{"formula": "Sb–I bond in gas-phase SbI", "xc": "B2GP-PLYP-D3(BJ)//ωB97X-D3(BJ)", "remark": "not checked against measurements", "BDE at 0 K [eV]": 2.09}
{"formula": "low-density amorphous structure of InGaZnO4 at 5.24 grams per cubic centimetre", "case": "Zn atom (bonded to 4 O; to 3 O without the defect; 3.80 Å from the defect) at an O vacancy holding two H (charge 0; as two H on metals; the missing O was bonded to 1 In, 1 Ga and 1 Zn; nearest metals Ga at 1.7 Å, Zn at 1.8 Å, In at 2.7 Å, Zn at 2.8 Å and In at 3.5 Å)", "xc": "DFT (r2SCAN)", "remark": "not checked against measurements; a learned potential made the glass; with the core hole its sign may differ", "initial-state Zn 1s core-level binding energy shift relative to the Zn average in the defect-free film [eV]": -0.16, "ΔE_B(Zn 1s, initial state) with respect to the same site in the defect-free cell [eV]": -0.49}